DFT results

crystal & space group & system & theory & formation energy [eV] \\
\hline
Ga6P4AsSb & P3m1 & neutral phosphorus vacancy (VP) (site 1 of 4), 36-atom cell, μ_i = μ_i(pure element) & r²SCAN & 3.61 \\